1. amorphous Ga-Zn-O with Ga:Zn = 5:1, Ga atom (bonded to 5 O; to 4 O without the defect; 3.80 Å from the defect) at an O vacancy with one H 2.0 Å away (charge -1; as H on metal; the missing O was bonded to 3 Ga; the metals nearest to the vacant site are Ga at 1.2 Å, Ga at 1.5 Å, Ga at 2.9 Å, Ga at 3.3 Å and Ga at 3.5 Å): LAK on r2SCAN geometries (remark: such values missed their lab check; a learned potential made the glass; metals trap two of the electrons; includes a lasting rearrangement of the glass) quadrupole coupling C_Q of ⁷¹Ga 17.9 MHz